pentahydroborite (CaB$_2$O(OH)$_6$·2H$_2$O), hole carriers
functional: HSE06 + spin-orbit coupling
remark: The holes are so heavy that they may hop rather than move in bands, which the calculation assumes
Seebeck coefficient S at T = 300 K and doping concentration 1e+18 cm⁻³: 736 uV/K
Seebeck coefficient S at T = 300 K and doping concentration 1e+19 cm⁻³: 537 uV/K
Seebeck coefficient S at T = 300 K and doping concentration 1e+20 cm⁻³: 339 uV/K
Seebeck coefficient S at T = 300 K and doping concentration 1e+21 cm⁻³: 138 uV/K

HgAg$_2$GeS$_4$ (I-42m), hole carriers
functional: r2SCAN + spin-orbit coupling
remark: The undoped crystal's own electrons and holes change the coefficient by 10 μV/K or more up to 10¹⁸ per cm³ at 600 K and up to 10¹⁹ at 900 K, and the second set's often at heavier doping and lower temperature too. Those values, of which some even have their sign reversed, hang on the gap, and on giving electrons and holes the same relaxation time. r2SCAN usually makes a gap too narrow. HSE06 gives these bands a gap of 1.22 eV
Seebeck coefficient S at T = 300 K and doping concentration 1e+18 cm⁻³: 592 uV/K
Seebeck coefficient S at T = 300 K and doping concentration 1e+19 cm⁻³: 399 uV/K
Seebeck coefficient S at T = 300 K and doping concentration 1e+20 cm⁻³: 228 uV/K
Seebeck coefficient S at T = 300 K and doping concentration 1e+21 cm⁻³: 93 uV/K